Calculated properties

At the HISS level, a regular Si-Si bond with added H and NH2 near the interface of nitrided SiO2 on Si(001) (1.2 Å into the Si from interface 1) (remark: one site in one model; a lower structure may be missing; not checked against measurements) shows a binding energy (positive if bound) relative to a free H atom and a free NH2 radical (charge 0 before and after) of 4.72 eV, a binding energy (positive if bound) relative to a free H atom and a free NH2 radical (Fermi level at the VBM of Si) of 4.72 eV, a binding energy (positive if bound) relative to a free H atom and a free NH2 radical (Fermi level at mid-gap of Si) of 4.72 eV and a binding energy (positive if bound) relative to a free H atom and a free NH2 radical (Fermi level at the CBM of Si) of 4.72 eV.